Calculations on Pd₈B (Fm3̄m) with DFT-r2SCAN yield a crystal density of 11.15 g/cc, an E_coh per atom of 4.46 eV per atom and a total density of states (TDOS) at EF of 0.846 per eV per atom. Calculations on Cu₄Hf₃ (I4/mmm) with DFT-r2SCAN yield a shear modulus of elasticity of 60 GPa and a Young's modulus of 157 GPa. With r2SCAN+D4, we obtain for Sb₂AsS₂ (C2/m) a layer exfoliation energy of 28.7 meV/Å². Calculations on NiHf₄Ge₄ (C2/m) with DFT-r2SCAN yield a shear modulus of elasticity of 85 GPa and a Young's modulus of 215 GPa.